First-principles data

At the PBEsol level, RaCrS2 (P4/nmm) (antiferromagnetic order between adjacent (100) planes) shows a largest single-site spin moment (m_max) of 3.122 Bohr magnetons and an energy relative to the FM-initialized state of -3.90 meV per Cr atom.

According to HSE06, AlMnSb2O8 (Cmmm) (on the lattice of CrMnSb2O8) has a largest single-site spin moment (m_max) of 3.814 Bohr magnetons.